Relaxed structures from a DFT study of these cases:
- a 2-atom Ta cluster on bare β-Si3N4(0001)
- a single Ta adatom on bare β-Si3N4(0001)
- a 3-atom Ta cluster on bare β-Si3N4(0001)
- a 4-atom Ta cluster on bare β-Si3N4(0001)
- a 5-atom Ta cluster on bare β-Si3N4(0001)
- a 6-atom Ta cluster on bare β-Si3N4(0001)

They can include metastable forms and reference structures, such as a clean host or a free molecule. Learned potentials proposed many of the starting structures, and made any amorphous part.

A slab (H18N60Si45Ta, net moment 1 μB), relaxed in r2SCAN+rVV10 with the first 60 atoms held:
124
Lattice="13.1581 0 0 -6.5791 11.3953 0 0 0 25.8" pbc="T T F"
H 10.907 0.976 2
H 6.859 1.36 2
H 1.971 1.461 2
H 4.328 4.775 2
H 0.28 5.159 2
H 8.55 5.26 2
H -2.251 8.573 2
H 6.859 8.957 2
H 1.971 9.058 2
H 4.547 1.866 2.36
H -0.658 2.726 2.36
H 9.269 3.005 2.36
H -2.032 5.664 2.36
H 5.922 6.525 2.36
H 2.69 6.803 2.36
H 4.547 9.463 2.36
H -0.657 10.323 2.36
H -3.889 10.601 2.36
N 8.772 0 3.197
Si 10.487 0.212 3.197
Si 7.731 1.379 3.197
Si 1.52 2.207 3.197
N -0.204 2.392 3.197
N 4.609 2.426 3.197
N 8.752 2.779 3.197
N 2.193 3.798 3.197
Si 3.908 4.011 3.197
Si 1.152 5.177 3.197
Si 8.099 6.006 3.197
N -1.97 6.225 3.197
N 6.376 6.19 3.197
N 2.173 6.577 3.197
N -4.386 7.597 3.197
Si -2.672 7.809 3.197
Si 7.731 8.975 3.197
Si 1.52 9.804 3.197
N -0.204 9.989 3.197
N 4.609 10.023 3.197
N -4.406 10.375 3.197
N 4.386 0 4.649
N 10.985 1.02 4.649
N 1.97 1.372 4.649
N 6.782 1.406 4.649
Si 5.059 1.591 4.649
Si -1.152 2.42 4.649
Si 9.251 3.586 4.649
N -2.193 3.798 4.649
N 4.406 4.818 4.649
N 0.203 5.205 4.649
N 8.549 5.171 4.649
Si -1.52 5.39 4.649
Si 5.427 6.218 4.649
Si 2.672 7.384 4.649
N 4.386 7.597 4.649
N -2.173 8.617 4.649
N 1.97 8.969 4.649
N 6.782 9.003 4.649
Si 5.059 9.188 4.649
Si -1.152 10.017 4.649
Si -3.908 11.183 4.649
N 8.746 0.003 6.098
Si 10.467 0.199 6.075
Si 7.734 1.411 6.078
Si 1.519 2.221 6.096
N -0.214 2.37 6.101
N 4.667 2.415 6.122
N 8.732 2.827 6.117
N 2.214 3.814 6.104
Si 3.938 3.989 6.083
Si 1.177 5.197 6.069
Si 8.063 5.992 6.078
N -1.913 6.217 6.119
N 6.338 6.153 6.121
N 2.157 6.628 6.119
N 8.781 7.571 6.105
Si -2.659 7.778 6.07
Si 7.753 8.967 6.079
Si 1.486 9.809 6.069
N -0.241 9.944 6.121
N 4.639 10.029 6.107
N -4.418 10.393 6.11
N 10.819 1.094 7.488
N 2.094 1.466 7.51
N 0.242 5.081 7.54
N -2.29 8.641 7.549
N 6.802 8.822 7.494
N 2.058 9.06 7.542
N 6.802 1.312 7.559
Si -1.188 2.387 7.558
Si 9.265 3.589 7.645
N -2.166 3.797 7.638
N 4.324 4.854 7.561
N 8.61 5.217 7.552
Si -1.475 5.381 7.638
Si 2.657 7.417 7.644
Si 5.118 9.2 7.578
Si -1.173 9.987 7.646
Si -3.93 11.234 7.577
Si 5.061 1.576 7.657
Si 5.41 6.235 7.654
N 4.376 7.643 7.665
N -2.215 11.368 7.662
Si 7.958 1.429 8.797
Si 3.84 3.791 8.802
Si 1.393 5.244 8.774
Si 7.946 6.147 8.801
Si -2.704 7.553 8.775
Si 1.34 9.963 8.776
N -0.183 1.98 8.899
N 5.034 10.326 8.914
N -4.812 10.51 8.923
Si 10.536 0.251 8.974
N 4.633 2.42 9.042
N 8.775 2.785 9.042
N -1.89 6.204 9.041
N 6.364 6.217 9.044
N 2.139 6.638 9.034
Si 7.674 8.931 8.991
N -0.238 9.94 9.04
Si 1.566 2.103 9.098
N -4.355 7.59 9.247
N 2.22 11.365 9.249
N 2.171 3.8 9.258
Ta 0.136 0.106 9.622

A slab (H18N60Si45Ta, net moment 1 μB), relaxed in r2SCAN+rVV10 with the first 60 atoms held:
124
Lattice="13.1581 0 0 -6.5791 11.3953 0 0 0 25.8" pbc="T T F"
H 10.907 0.976 2
H 6.859 1.36 2
H 1.971 1.461 2
H 4.328 4.775 2
H 0.28 5.159 2
H 8.55 5.26 2
H -2.251 8.573 2
H 6.859 8.957 2
H 1.971 9.058 2
H 4.547 1.866 2.36
H -0.658 2.726 2.36
H 9.269 3.005 2.36
H -2.032 5.664 2.36
H 5.922 6.525 2.36
H 2.69 6.803 2.36
H 4.547 9.463 2.36
H -0.657 10.323 2.36
H -3.889 10.601 2.36
N 8.772 0 3.197
Si 10.487 0.212 3.197
Si 7.731 1.379 3.197
Si 1.52 2.207 3.197
N -0.204 2.392 3.197
N 4.609 2.426 3.197
N 8.752 2.779 3.197
N 2.193 3.798 3.197
Si 3.908 4.011 3.197
Si 1.152 5.177 3.197
Si 8.099 6.006 3.197
N -1.97 6.225 3.197
N 6.376 6.19 3.197
N 2.173 6.577 3.197
N -4.386 7.597 3.197
Si -2.672 7.809 3.197
Si 7.731 8.975 3.197
Si 1.52 9.804 3.197
N -0.204 9.989 3.197
N 4.609 10.023 3.197
N -4.406 10.375 3.197
N 4.386 0 4.649
N 10.985 1.02 4.649
N 1.97 1.372 4.649
N 6.782 1.406 4.649
Si 5.059 1.591 4.649
Si -1.152 2.42 4.649
Si 9.251 3.586 4.649
N -2.193 3.798 4.649
N 4.406 4.818 4.649
N 0.203 5.205 4.649
N 8.549 5.171 4.649
Si -1.52 5.39 4.649
Si 5.427 6.218 4.649
Si 2.672 7.384 4.649
N 4.386 7.597 4.649
N -2.173 8.617 4.649
N 1.97 8.969 4.649
N 6.782 9.003 4.649
Si 5.059 9.188 4.649
Si -1.152 10.017 4.649
Si -3.908 11.183 4.649
Si 8.086 6.043 6.036
Si 10.491 0.184 6.07
Si 7.739 1.38 6.1
Si 1.49 2.22 6.07
N -0.24 2.354 6.117
N 4.625 2.422 6.096
N 8.729 2.813 6.106
N 2.171 3.811 6.109
Si 3.9 4.001 6.104
Si 1.16 5.219 6.082
N -1.922 6.216 6.117
N 6.361 6.165 6.122
N 2.158 6.638 6.126
N -4.377 7.626 6.097
Si -2.643 7.787 6.074
Si 7.745 9.014 6.071
Si 1.493 9.794 6.081
N -0.235 9.941 6.116
N 4.668 10.014 6.122
N -4.434 10.434 6.123
N 2.196 11.378 6.099
N 10.85 1.06 7.535
N 6.803 1.269 7.519
N 2.042 1.464 7.547
Si 5.099 1.558 7.549
N 4.264 4.87 7.529
N 8.723 5.305 7.456
N 4.373 0.005 7.619
Si -1.182 2.392 7.637
Si 9.22 3.631 7.578
N 10.936 3.779 7.642
N 0.211 5.133 7.553
Si -1.519 5.368 7.645
Si 5.394 6.154 7.615
N -2.254 8.639 7.551
N 6.822 8.885 7.563
N 2.05 9.051 7.566
Si -1.156 10.018 7.645
Si -3.919 11.231 7.639
Si 2.683 7.406 7.665
N 4.429 7.587 7.681
Si 5.083 9.191 7.655
Si 8.045 6.142 8.729
Si 1.32 2.388 8.773
Si 1.357 5.245 8.806
Si -2.693 7.598 8.802
Si -5.198 9.096 8.792
Si 1.356 10.016 8.797
Si 3.829 11.391 8.777
N 4.814 2.6 8.885
N 8.32 3.073 8.917
N -0.26 2.33 9.033
N 6.472 5.748 8.977
N 2.164 6.606 9.045
N -0.228 9.961 9.038
N 4.665 10.046 9.033
Si 7.616 1.482 9.107
Si 3.929 4.105 9.123
N -1.991 6.183 9.051
N -4.402 10.451 9.053
N 8.766 0.07 9.263
N 2.16 3.791 9.26
N -4.396 7.617 9.256
Ta 6.339 3.601 9.636

A slab (H18N60Si45Ta, net moment 1 μB), relaxed in PBEsol with the first 60 atoms held:
124
Lattice="13.1581 0 0 -6.5791 11.3953 0 0 0 25.8" pbc="T T F"
H 10.907 0.976 2
H 6.859 1.36 2
H 1.971 1.461 2
H 4.328 4.775 2
H 0.28 5.159 2
H 8.55 5.26 2
H -2.251 8.573 2
H 6.859 8.957 2
H 1.971 9.058 2
H 4.547 1.866 2.36
H -0.658 2.726 2.36
H 9.269 3.005 2.36
H -2.032 5.664 2.36
H 5.922 6.525 2.36
H 2.69 6.803 2.36
H 4.547 9.463 2.36
H -0.657 10.323 2.36
H -3.889 10.601 2.36
N 8.772 0 3.197
Si 10.487 0.212 3.197
Si 7.731 1.379 3.197
Si 1.52 2.207 3.197
N -0.204 2.392 3.197
N 4.609 2.426 3.197
N 8.752 2.779 3.197
N 2.193 3.798 3.197
Si 3.908 4.011 3.197
Si 1.152 5.177 3.197
Si 8.099 6.006 3.197
N -1.97 6.225 3.197
N 6.376 6.19 3.197
N 2.173 6.577 3.197
N -4.386 7.597 3.197
Si -2.672 7.809 3.197
Si 7.731 8.975 3.197
Si 1.52 9.804 3.197
N -0.204 9.989 3.197
N 4.609 10.023 3.197
N -4.406 10.375 3.197
N 4.386 0 4.649
N 10.985 1.02 4.649
N 1.97 1.372 4.649
N 6.782 1.406 4.649
Si 5.059 1.591 4.649
Si -1.152 2.42 4.649
Si 9.251 3.586 4.649
N -2.193 3.798 4.649
N 4.406 4.818 4.649
N 0.203 5.205 4.649
N 8.549 5.171 4.649
Si -1.52 5.39 4.649
Si 5.427 6.218 4.649
Si 2.672 7.384 4.649
N 4.386 7.597 4.649
N -2.173 8.617 4.649
N 1.97 8.969 4.649
N 6.782 9.003 4.649
Si 5.059 9.188 4.649
Si -1.152 10.017 4.649
Si -3.908 11.183 4.649
N 8.736 0.002 6.111
Si 10.457 0.199 6.077
Si 7.728 1.416 6.088
Si 1.532 2.225 6.103
N -0.205 2.368 6.099
N 4.669 2.422 6.126
N 8.732 2.831 6.126
N 2.215 3.82 6.112
Si 3.94 3.999 6.093
Si 1.172 5.199 6.075
Si 8.063 5.981 6.094
N 6.332 6.141 6.133
N -1.917 6.216 6.124
N 2.154 6.63 6.126
N 8.775 7.564 6.122
Si -2.666 7.783 6.077
Si 7.738 8.96 6.107
Si 1.486 9.802 6.077
N -0.24 9.939 6.126
N 4.631 10.03 6.113
N -4.419 10.387 6.101
N 10.784 1.129 7.478
N 2.132 1.48 7.52
Si -1.176 2.374 7.549
N 0.23 5.072 7.543
N 6.789 8.809 7.523
Si -3.913 11.235 7.547
N 6.79 1.326 7.57
N 4.309 4.86 7.581
N 8.619 5.207 7.575
N -2.296 8.653 7.551
N 2.062 9.052 7.554
Si 5.115 9.199 7.584
Si 5.044 1.588 7.666
Si 9.279 3.574 7.663
N -2.147 3.791 7.674
Si -1.486 5.396 7.652
Si 5.418 6.238 7.678
Si 2.651 7.399 7.661
N 4.369 7.644 7.697
Si -1.166 9.986 7.652
N -2.204 11.37 7.662
Si 7.944 1.418 8.815
N -0.169 1.782 8.84
Si 3.798 3.778 8.808
Si 1.382 5.223 8.781
Si 7.954 6.176 8.814
Si -2.733 7.563 8.779
Si 1.334 9.961 8.783
N 5.034 10.412 8.888
N -4.837 10.537 8.851
Si 10.509 0.33 8.987
Si 1.563 2.031 9.125
N 4.611 2.41 9.073
N 8.824 2.746 9.074
N -1.897 6.216 9.062
N 6.364 6.209 9.075
N 2.138 6.618 9.063
Si 7.57 8.946 9.13
N -0.248 9.947 9.069
N 2.125 3.761 9.288
N -4.368 7.617 9.289
N 2.211 11.36 9.282
Ta -6.445 11.314 9.672

A slab (H18N60Si45Ta, net moment 1 μB), relaxed in rev-vdW-DF2 with the first 60 atoms held:
124
Lattice="13.1581 0 0 -6.5791 11.3953 0 0 0 25.8" pbc="T T F"
H 10.907 0.976 2
H 6.859 1.36 2
H 1.971 1.461 2
H 4.328 4.775 2
H 0.28 5.159 2
H 8.55 5.26 2
H -2.251 8.573 2
H 6.859 8.957 2
H 1.971 9.058 2
H 4.547 1.866 2.36
H -0.658 2.726 2.36
H 9.269 3.005 2.36
H -2.032 5.664 2.36
H 5.922 6.525 2.36
H 2.69 6.803 2.36
H 4.547 9.463 2.36
H -0.657 10.323 2.36
H -3.889 10.601 2.36
N 8.772 0 3.197
Si 10.487 0.212 3.197
Si 7.731 1.379 3.197
Si 1.52 2.207 3.197
N -0.204 2.392 3.197
N 4.609 2.426 3.197
N 8.752 2.779 3.197
N 2.193 3.798 3.197
Si 3.908 4.011 3.197
Si 1.152 5.177 3.197
Si 8.099 6.006 3.197
N -1.97 6.225 3.197
N 6.376 6.19 3.197
N 2.173 6.577 3.197
N -4.386 7.597 3.197
Si -2.672 7.809 3.197
Si 7.731 8.975 3.197
Si 1.52 9.804 3.197
N -0.204 9.989 3.197
N 4.609 10.023 3.197
N -4.406 10.375 3.197
N 4.386 0 4.649
N 10.985 1.02 4.649
N 1.97 1.372 4.649
N 6.782 1.406 4.649
Si 5.059 1.591 4.649
Si -1.152 2.42 4.649
Si 9.251 3.586 4.649
N -2.193 3.798 4.649
N 4.406 4.818 4.649
N 0.203 5.205 4.649
N 8.549 5.171 4.649
Si -1.52 5.39 4.649
Si 5.427 6.218 4.649
Si 2.672 7.384 4.649
N 4.386 7.597 4.649
N -2.173 8.617 4.649
N 1.97 8.969 4.649
N 6.782 9.003 4.649
Si 5.059 9.188 4.649
Si -1.152 10.017 4.649
Si -3.908 11.183 4.649
N 8.738 0.001 6.11
Si 10.46 0.2 6.084
Si 7.729 1.415 6.093
Si 1.53 2.222 6.11
N -0.209 2.364 6.107
N 4.67 2.421 6.131
N 8.734 2.831 6.131
N 2.214 3.819 6.111
Si 3.94 3.998 6.098
Si 1.173 5.2 6.081
Si 8.063 5.982 6.099
N 6.331 6.143 6.138
N -1.915 6.213 6.131
N 2.156 6.633 6.133
N 8.775 7.566 6.121
Si -2.665 7.781 6.083
Si 7.737 8.963 6.114
Si 1.485 9.802 6.082
N -0.242 9.939 6.133
N 4.636 10.029 6.12
N -4.419 10.391 6.108
N 10.783 1.121 7.494
N 2.127 1.483 7.534
N 6.796 8.813 7.539
N 6.795 1.327 7.579
Si -1.176 2.368 7.563
N 4.309 4.857 7.59
N 0.238 5.075 7.557
N 8.616 5.208 7.583
N -2.297 8.645 7.565
N 2.055 9.057 7.567
Si 5.12 9.202 7.598
Si -3.915 11.238 7.559
Si 5.051 1.588 7.675
Si 9.276 3.578 7.672
N -2.147 3.789 7.682
Si -1.479 5.392 7.662
Si 5.416 6.233 7.687
Si 2.65 7.408 7.672
N 4.37 7.646 7.706
Si -1.171 9.981 7.663
N -2.203 11.371 7.67
Si 7.924 1.429 8.849
Si 3.818 3.79 8.843
Si 1.373 5.234 8.816
Si 7.955 6.151 8.849
Si -2.718 7.567 8.814
Si 1.329 9.946 8.819
N -0.17 1.792 8.865
N 5.031 10.411 8.913
N -4.824 10.532 8.873
Si 10.502 0.328 9.014
Si 1.562 2.041 9.147
N 4.623 2.412 9.087
N 8.816 2.755 9.089
N -1.889 6.21 9.079
N 6.361 6.199 9.09
N 2.139 6.628 9.08
N -0.258 9.941 9.086
Si 7.58 8.94 9.153
N 2.135 3.771 9.302
N -4.363 7.602 9.304
N 2.197 11.363 9.294
Ta -6.435 11.312 9.709

A slab (H18N60Si45Ta2), relaxed in r2SCAN+rVV10 with the first 60 atoms held:
125
Lattice="13.1581 0 0 -6.5791 11.3953 0 0 0 25.8" pbc="T T F"
H 10.907 0.976 2
H 6.859 1.36 2
H 1.971 1.461 2
H 4.328 4.775 2
H 0.28 5.159 2
H 8.55 5.26 2
H -2.251 8.573 2
H 6.859 8.957 2
H 1.971 9.058 2
H 4.547 1.866 2.36
H -0.658 2.726 2.36
H 9.269 3.005 2.36
H -2.032 5.664 2.36
H 5.922 6.525 2.36
H 2.69 6.803 2.36
H 4.547 9.463 2.36
H -0.657 10.323 2.36
H -3.889 10.601 2.36
N 8.772 0 3.197
Si 10.487 0.212 3.197
Si 7.731 1.379 3.197
Si 1.52 2.207 3.197
N -0.204 2.392 3.197
N 4.609 2.426 3.197
N 8.752 2.779 3.197
N 2.193 3.798 3.197
Si 3.908 4.011 3.197
Si 1.152 5.177 3.197
Si 8.099 6.006 3.197
N -1.97 6.225 3.197
N 6.376 6.19 3.197
N 2.173 6.577 3.197
N -4.386 7.597 3.197
Si -2.672 7.809 3.197
Si 7.731 8.975 3.197
Si 1.52 9.804 3.197
N -0.204 9.989 3.197
N 4.609 10.023 3.197
N -4.406 10.375 3.197
N 4.386 0 4.649
N 10.985 1.02 4.649
N 1.97 1.372 4.649
N 6.782 1.406 4.649
Si 5.059 1.591 4.649
Si -1.152 2.42 4.649
Si 9.251 3.586 4.649
N -2.193 3.798 4.649
N 4.406 4.818 4.649
N 0.203 5.205 4.649
N 8.549 5.171 4.649
Si -1.52 5.39 4.649
Si 5.427 6.218 4.649
Si 2.672 7.384 4.649
N 4.386 7.597 4.649
N -2.173 8.617 4.649
N 1.97 8.969 4.649
N 6.782 9.003 4.649
Si 5.059 9.188 4.649
Si -1.152 10.017 4.649
Si -3.908 11.183 4.649
N 8.779 -0.001 6.127
Si 10.502 0.174 6.07
Si 7.737 1.387 6.076
Si 1.493 2.204 6.077
N -0.226 2.352 6.105
N 4.652 2.426 6.113
N 8.705 2.817 6.101
N 2.185 3.795 6.135
Si 3.913 3.994 6.076
Si 1.152 5.199 6.102
Si 8.08 6.028 6.062
N -1.978 6.201 6.094
N 6.354 6.161 6.109
N 2.172 6.602 6.099
N -4.375 7.626 6.138
Si -2.643 7.792 6.112
Si 7.745 9.018 6.08
Si 1.501 9.799 6.114
N -0.222 9.977 6.099
N 4.659 10.004 6.121
N -4.407 10.426 6.125
N 10.932 1.014 7.531
N 10.917 3.72 7.514
N 4.29 4.865 7.546
N 0.152 5.139 7.512
Si -1.572 5.269 7.51
N 8.63 5.254 7.51
N 4.396 0.008 7.607
N 6.812 1.323 7.565
N 1.995 1.439 7.569
Si 5.076 1.603 7.643
Si -1.172 2.386 7.607
Si 9.201 3.61 7.607
Si 5.434 6.192 7.641
Si 2.715 7.423 7.56
N 4.414 7.587 7.631
N -2.089 8.531 7.616
N 6.826 8.94 7.562
N 2.035 9.032 7.571
Si -1.13 10.043 7.609
Si 5.092 9.182 7.654
Si -3.903 11.218 7.653
Si 10.49 0.019 8.813
Si 7.98 1.505 8.784
Si 1.323 2.407 8.799
Si 3.784 3.804 8.771
Si 7.962 6.165 8.773
Si -5.161 9.03 8.793
N 1.921 6.677 8.87
N -0.1 9.904 8.932
N -0.269 2.428 9.033
N 4.581 2.434 9.017
N 8.702 2.91 9.043
N -2.15 5.974 8.983
N 6.38 6.157 9.027
N 4.631 10.003 9.05
N -4.347 10.386 9.042
Si 0.983 5.263 9.073
Si -2.554 7.694 9.088
Ta 0.35 7.892 9.245
Si 1.628 9.882 9.173
N 8.846 0.121 9.305
N 2.131 3.859 9.268
N -4.343 7.585 9.265
Ta -1.044 6.227 10.558

A slab (H18N60Si45Ta2), relaxed in r2SCAN+rVV10 with the first 60 atoms held:
125
Lattice="13.1581 0 0 -6.5791 11.3953 0 0 0 25.8" pbc="T T F"
H 10.907 0.976 2
H 6.859 1.36 2
H 1.971 1.461 2
H 4.328 4.775 2
H 0.28 5.159 2
H 8.55 5.26 2
H -2.251 8.573 2
H 6.859 8.957 2
H 1.971 9.058 2
H 4.547 1.866 2.36
H -0.658 2.726 2.36
H 9.269 3.005 2.36
H -2.032 5.664 2.36
H 5.922 6.525 2.36
H 2.69 6.803 2.36
H 4.547 9.463 2.36
H -0.657 10.323 2.36
H -3.889 10.601 2.36
N 8.772 0 3.197
Si 10.487 0.212 3.197
Si 7.731 1.379 3.197
Si 1.52 2.207 3.197
N -0.204 2.392 3.197
N 4.609 2.426 3.197
N 8.752 2.779 3.197
N 2.193 3.798 3.197
Si 3.908 4.011 3.197
Si 1.152 5.177 3.197
Si 8.099 6.006 3.197
N -1.97 6.225 3.197
N 6.376 6.19 3.197
N 2.173 6.577 3.197
N -4.386 7.597 3.197
Si -2.672 7.809 3.197
Si 7.731 8.975 3.197
Si 1.52 9.804 3.197
N -0.204 9.989 3.197
N 4.609 10.023 3.197
N -4.406 10.375 3.197
N 4.386 0 4.649
N 10.985 1.02 4.649
N 1.97 1.372 4.649
N 6.782 1.406 4.649
Si 5.059 1.591 4.649
Si -1.152 2.42 4.649
Si 9.251 3.586 4.649
N -2.193 3.798 4.649
N 4.406 4.818 4.649
N 0.203 5.205 4.649
N 8.549 5.171 4.649
Si -1.52 5.39 4.649
Si 5.427 6.218 4.649
Si 2.672 7.384 4.649
N 4.386 7.597 4.649
N -2.173 8.617 4.649
N 1.97 8.969 4.649
N 6.782 9.003 4.649
Si 5.059 9.188 4.649
Si -1.152 10.017 4.649
Si -3.908 11.183 4.649
N 8.768 0.007 6.127
Si 10.499 0.2 6.114
Si 7.755 1.412 6.07
Si 1.501 2.197 6.101
N -0.225 2.378 6.1
N 4.654 2.427 6.106
N 8.743 2.832 6.12
N 2.2 3.794 6.135
Si 3.924 3.989 6.077
Si 1.163 5.19 6.076
Si 8.055 5.998 6.079
N -1.934 6.221 6.109
N 6.332 6.165 6.125
N 2.152 6.614 6.114
N 8.742 7.592 6.137
Si -2.682 7.782 6.062
Si 7.731 9.008 6.112
Si 1.509 9.806 6.076
N -0.213 9.929 6.101
N 4.629 10.013 6.099
N -4.381 10.38 6.093
N 2.053 1.362 7.512
N 6.813 1.364 7.531
N 0.221 5.081 7.546
N -2.287 8.645 7.51
Si -3.778 11.198 7.509
N -2.102 11.393 7.513
N 10.894 1.047 7.57
Si 5.098 1.59 7.607
Si -1.207 2.437 7.559
N -2.199 3.827 7.631
N 4.335 4.807 7.569
N 8.582 5.24 7.562
Si -1.5 5.409 7.641
Si 2.653 7.393 7.643
N 4.375 7.603 7.608
N 2.027 9.037 7.565
N 6.815 9.117 7.615
Si 5.027 9.195 7.609
Si -1.148 9.962 7.607
Si 9.24 3.617 7.653
Si 5.395 6.206 7.653
Si 7.897 1.479 8.813
Si 3.833 3.741 8.799
Si 1.393 5.174 8.771
Si 7.919 6.209 8.793
Si -2.74 7.61 8.773
Si 1.286 9.958 8.784
N -0.163 2.123 8.87
N 4.636 10.159 8.932
N 4.61 2.351 9.033
N 8.758 2.808 9.05
N -1.942 6.244 9.027
N 6.337 6.236 9.042
N 2.181 6.549 9.017
N -0.293 9.88 9.043
N -4.103 10.346 8.98
Si 1.531 2.019 9.073
Si 7.772 9.133 9.088
Si 10.365 0.27 9.171
N 8.631 0.005 9.303
Ta 12.728 0.158 9.255
N 2.171 3.715 9.267
N -4.396 7.64 9.265
Ta -4.867 11.177 10.56

A slab (H18N60Si45Ta2, net moment 2 μB), relaxed in r2SCAN+rVV10 with the first 60 atoms held:
125
Lattice="13.1581 0 0 -6.5791 11.3953 0 0 0 25.8" pbc="T T F"
H 10.907 0.976 2
H 6.859 1.36 2
H 1.971 1.461 2
H 4.328 4.775 2
H 0.28 5.159 2
H 8.55 5.26 2
H -2.251 8.573 2
H 6.859 8.957 2
H 1.971 9.058 2
H 4.547 1.866 2.36
H -0.658 2.726 2.36
H 9.269 3.005 2.36
H -2.032 5.664 2.36
H 5.922 6.525 2.36
H 2.69 6.803 2.36
H 4.547 9.463 2.36
H -0.657 10.323 2.36
H -3.889 10.601 2.36
N 8.772 0 3.197
Si 10.487 0.212 3.197
Si 7.731 1.379 3.197
Si 1.52 2.207 3.197
N -0.204 2.392 3.197
N 4.609 2.426 3.197
N 8.752 2.779 3.197
N 2.193 3.798 3.197
Si 3.908 4.011 3.197
Si 1.152 5.177 3.197
Si 8.099 6.006 3.197
N -1.97 6.225 3.197
N 6.376 6.19 3.197
N 2.173 6.577 3.197
N -4.386 7.597 3.197
Si -2.672 7.809 3.197
Si 7.731 8.975 3.197
Si 1.52 9.804 3.197
N -0.204 9.989 3.197
N 4.609 10.023 3.197
N -4.406 10.375 3.197
N 4.386 0 4.649
N 10.985 1.02 4.649
N 1.97 1.372 4.649
N 6.782 1.406 4.649
Si 5.059 1.591 4.649
Si -1.152 2.42 4.649
Si 9.251 3.586 4.649
N -2.193 3.798 4.649
N 4.406 4.818 4.649
N 0.203 5.205 4.649
N 8.549 5.171 4.649
Si -1.52 5.39 4.649
Si 5.427 6.218 4.649
Si 2.672 7.384 4.649
N 4.386 7.597 4.649
N -2.173 8.617 4.649
N 1.97 8.969 4.649
N 6.782 9.003 4.649
Si 5.059 9.188 4.649
Si -1.152 10.017 4.649
Si -3.908 11.183 4.649
N 8.759 0.017 6.126
Si 10.471 0.208 6.101
Si 7.74 1.422 6.084
Si 1.523 2.223 6.1
N -0.214 2.378 6.098
N 4.659 2.405 6.122
N 8.745 2.832 6.122
N 2.214 3.801 6.125
Si 3.94 3.981 6.084
Si 1.162 5.188 6.075
Si 8.056 5.992 6.084
N -1.917 6.238 6.106
N 6.333 6.158 6.122
N 2.136 6.616 6.106
N 8.764 7.577 6.126
Si -2.667 7.795 6.075
Si 7.743 8.965 6.1
Si 1.505 9.808 6.075
N -0.218 9.937 6.106
N 4.627 10.022 6.098
N -4.414 10.392 6.098
N 11.038 1.011 7.525
N 1.935 1.33 7.525
N 0.217 5.069 7.539
N -2.298 8.674 7.539
N 2.082 9.049 7.539
N 6.763 9.055 7.525
N 6.84 1.345 7.571
Si -1.199 2.509 7.579
N -2.212 3.862 7.607
N 4.325 4.799 7.571
N 8.573 5.251 7.571
Si -1.496 5.435 7.637
Si 2.62 7.382 7.637
N 4.34 7.549 7.607
Si 5.005 9.102 7.578
Si -1.124 9.973 7.637
Si -3.807 11.18 7.579
N -2.129 11.38 7.608
Si 5.112 1.584 7.656
Si 9.23 3.635 7.656
Si 5.395 6.176 7.656
Ta -6.578 11.393 7.779
Si 8.014 1.422 8.81
Si 3.804 3.744 8.811
Si 1.376 5.194 8.778
Si 7.919 6.23 8.81
Si -2.769 7.607 8.778
Si 1.393 9.991 8.778
N -0.195 2.075 8.857
N 4.882 10.189 8.857
N -4.688 10.528 8.856
N 4.596 2.369 9.039
N 8.808 2.796 9.038
N 6.333 6.233 9.038
N -1.925 6.266 9.022
N 2.114 6.596 9.022
N -0.191 9.928 9.022
Si 10.671 0.262 9.238
Si 1.47 2.025 9.237
Si 7.596 9.109 9.237
N 2.151 3.752 9.27
N -4.406 7.658 9.27
N 2.255 11.382 9.27
Ta 0.002 -0.001 10.148
